Calculated properties

Calculations on SrNiMnGe₂ (I4̄m2, no. 119) (-1.5% (110) biaxial strain) with MACE-MPA-0 (machine-learned potential) yield an energy relative to the unstrained cell of 3.433 meV/atom and a mean in-plane stress, positive in tension of -2.016 GPa.